First-principles data

An O atom (bonded to 4 In; 2.70 Å from the defect) at an O vacancy (charge 0; the missing O was bonded to 4 In; nearest metals In at 1.9 Å, In at 1.9 Å, In at 2.3 Å, In at 2.4 Å and In at 3.8 Å) in amorphous ternary oxide containing indium and zinc in a mole ratio of 5 to 1 was studied in HSE06 on r²SCAN geometries (remark: such values missed their lab check; a learned potential made the glass; it may ionize in a larger cell), where its quadrupole coupling C_Q of ¹⁷O equals 2.93 MHz.
Within HSE06 on r²SCAN geometries, an O atom (bonded to 1 Ga and 2 Zn; 3.48 Å from the defect) at an O vacancy (charge +2; the missing O was bonded to 2 Ga and 1 Zn; nearest metals Ga at 2.0 Å, Ga at 2.1 Å, Zn at 2.1 Å, Ga at 2.2 Å and Ga at 3.2 Å) in amorphous Ga-Zn oxide (Ga:Zn = 1:1) (remark: such values missed their lab check; a learned potential made the glass; includes a lasting rearrangement of the glass) is found to have a quadrupole coupling C_Q of ¹⁷O of 6.12 MHz.
Within LAK on r²SCAN geometries, an O atom (neighbours In at 2.15 Å (which has 5 O), In at 2.16 Å (6 O), In at 2.18 Å (6 O), In at 2.42 Å (5 O); 2.75 Å from the defect) at an O vacancy (charge 0; the missing O was bonded to 4 In; nearest metals In at 1.8 Å, In at 1.9 Å, In at 2.2 Å, In at 2.9 Å and In at 3.5 Å) in amorphous In<sub>2</sub>O<sub>3</sub> (remark: such values missed their lab check; a learned potential made the glass; it may ionize in a larger cell) is found to have a quadrupole coupling C_Q of ¹⁷O of -2.31 MHz and a field-gradient asymmetry η of 0.60.
Within HSE06 on r²SCAN geometries, an O atom (bonded to 1 Ga and 2 Zn; 2.75 Å from the defect) at an O vacancy with one H 2.4 Å away (charge -1; as H on metal; the missing O was bonded to 1 Ga and 2 Zn; the metals nearest to the vacant site are Zn at 1.5 Å, Ga at 1.6 Å, Zn at 1.6 Å, Zn at 3.5 Å and Ga at 3.6 Å) in a-InGaZnO<sub>4</sub> at a low density of 5.24 g/cm³ (remark: such values missed their lab check; a learned potential made the glass; metals trap two of the electrons, and in HSE06 such forms are almost never as stable as charge +1) is found to have a quadrupole coupling C_Q of ¹⁷O of 5.25 MHz.